Computed values

## YCoH6 (R-3m)
GAM results
bulk modulus: 70 GPa

## InGaSSe (R3m)
rev-vdW-DF2 results
bulk modulus: 28 GPa